Simulation summary

gas-phase abstraction reaction of MoI4 with SiH3 to give MoI3 and SiH3I
functional: ωB97X-D3(BJ)
Mo Hirshfeld charge (first product): 0.35 e
d(Si–I) of the new bond in the second product: 2.42 Å
Mayer bond order of the new Si-I bond in the second product: 1.14
charge on the silicon centre in the second product by Hirshfeld partitioning: 0.28 e

gas-phase abstraction reaction of MoBr4 with SiH3 to give MoBr3 and SiH3Br
functional: ωB97X-D3(BJ)
Mo Hirshfeld charge (first product): 0.47 e
d(Si–Br) of the new bond in the second product: 2.21 Å
Mayer bond order of the new Si-Br bond in the second product: 1.13
charge on the silicon centre in the second product by Hirshfeld partitioning: 0.31 e

gas-phase reaction between MoOF4 and atomic H yielding MoOF3 and HF by abstraction
functional: ωB97X-D3(BJ)
Mo Hirshfeld charge (first product): 1.05 e
d(H–F) of the new bond in the second product: 0.93 Å
Mayer bond order of the new H-F bond in the second product: 0.97

gas-phase abstraction MoH2Cp2 + H → MoHCp2 + H2
functional: ωB97X-D3(BJ)
Mo Hirshfeld charge (first product): 0.36 e
length of the new H-H bond in the second product: 0.76 Å
Mayer bond order of the new H-H bond in the second product: 1.00